Si at the Al position complexed with Hf at the Al position in α-Al2O3 was studied in HSE, where its transition level (+2/0) above Ev equals 5.47 eV, its transition level (+2/0) below Ec equals 2.64 eV, its transition level (0/-2) above Ev equals 7.38 eV and its transition level (0/-2) below Ec equals 0.73 eV.